N_O-H complex near the a-Al2O3/a-In3GaZn2O8 interface, in the amorphous In3GaZn2O8, 0.1 Å away from interface 1; HSE06 (remark: one site in one model; one charge is only metastable; the glass itself may hold the carrier; the passivant doesn't stay bonded at the defect; includes a wider rearrangement of the stack; its depth differs with its charge; this method missed its lab check); Fermi level above the amorphous In3GaZn2O8 VBM at which charge states +4 and +3 have equal formation energy: 2.85 eV
N_O-H complex near the a-HfO2/a-In3GaZn2O8 interface, in the amorphous In3GaZn2O8, 2.6 Å away from interface 1; r2SCAN (remark: one site in one model; the glass itself may hold the carrier; the passivant doesn't stay bonded at the defect; a nearby site is lower; a lower state of another sort isn't counted; includes a wider rearrangement of the stack; the same calculation in HSE06 missed its lab check); Fermi level above the amorphous In3GaZn2O8 VBM at which charge states +6 and +5 have equal formation energy: 0.18 eV; Fermi level above the amorphous In3GaZn2O8 VBM at which charge states +5 and 0 have equal formation energy: 0.63 eV